Computed values

According to rev-vdW-DF2, an ordered monolayer of the thiol C10H5F17S (R-SH → RS* + H*, R = 1H,1H,2H,2H-perfluorodecyl, H* on a surface anion) on bare rutile SnO2(110) (remark: not checked against measurements; sensitive to the slab's thickness; a small difference, which magnifies errors) has a reaction energy per added molecule (on going from 1.86 to 2.33 per nm², negative if favourable) of -2.2 eV and a reaction energy per added molecule (on going from 2.33 to 3.11 per nm², negative if favourable) of -2.1 eV.